First-principles data

We ran LAK on r2SCAN geometries on a Zn atom (bonded to 4 O; to 3 O without the defect; 3.78 Å from the defect) at an O vacancy (charge +2; the missing O was bonded to 2 In and 2 Zn; nearest metals Zn at 2.2 Å, In at 2.3 Å, In at 2.4 Å, Zn at 2.5 Å and Zn at 3.4 Å) in amorphous form of InGaZnO4 (remark: such values missed their lab check; a learned potential made the glass) and found that its ⁶⁷Zn C_Q is 23.6 MHz.